DFT results

compound & symmetry & method & net spin moment [μB/atom] \\
\hline
CdCsSb & Cmcm & r2SCAN+rVV10 & 0.00 \\